Calculated properties

compound; space group; case; method; remark; ⁹¹Zr principal hyperfine coupling constant of smallest magnitude [MHz]; A(⁹¹Zr) principal value (middle in magnitude) [MHz]; largest-magnitude principal value of the ⁹¹Zr hyperfine tensor [MHz]
monoclinic ZrO2; P21/c; Ta on Zr's site next to Y on Zr's site, charge +1, spin 1/2, about C1 symmetry, nucleus: Zr with 7 O at 2.03 to 2.34 Å, 2.17 Å from the atom with the most spin; HSE; "the isotropic part is numerically unsure by about 3 MHz; the isotropic part lacks core polarization"; 10.5; 11.4; 12.8